[PET-OMAD-S (machine-learned potential)] W3MoO12 (P4), Ta substituting for W (site 2 of 3), 1 in 6: substitution energy = -0.84 eV
[MACE-MPA-0 (machine-learned potential)] InGaAlAs3 (Pm), Zn substituting for Al (site 1 of 2), 1 in 4: substitution energy = 0.47 eV
[r²SCAN+D4] Bi₃SbSe₃Te₃, bromine on the selenium site (Br_Se) (next to 3 Bi) in a sheet, 1 in 6 (remark: doubtful: it includes the strain energy of another functional's geometry): substitution energy = 0.02 eV
[MACE-MPA-0 (machine-learned potential)] Na₃BN₂ (P2₁/c), silicon on the boron site (Si_B), 1 in 4: substitution energy = 2.03 eV
[SevenNet-l3i5 (machine-learned potential)] AuLi₃ (Fm3̄m), nickel on the gold site (Ni_Au), 1 in 8: substitution energy = 1.75 eV
[PBEsol] ordered CdSe₀.₅Te₀.₅ (P3m1), antimony on the tellurium site (Sb_Te), 1 in 9 (remark: doubtful: it includes the strain energy of another functional's geometry): substitution energy = 1.51 eV
[PBEsol] Ge5Si5C2 (Pm), Sb substituting for Ge (site 2 of 5), 1 in 20 (remark: doubtful): substitution energy = 0.75 eV